- AlGa5P6 [P3m1, #156], +1% biaxial strain in the (0001) plane, other dimensions held: DFT-PBE lowest optical phonon at the zone centre (negative if imaginary) 49.24 cm⁻¹
- CoIrNiSi6 [Imm2, #44]: MACE-MPA-0 (machine-learned potential) lowest optical phonon at the zone centre (negative if imaginary) 93.45 cm⁻¹
- cubic tungsten(VI) oxide, -3% uniaxial strain along [111]: PET-MAD-S 1.6 (machine-learned potential) lowest optical phonon at the zone centre (negative if imaginary) -245.1 cm⁻¹
- BaBiLi [P-62m, #189], +2% uniaxial strain along [0001]: DFT-PBE lowest optical phonon at the zone centre (negative if imaginary) 40.66 cm⁻¹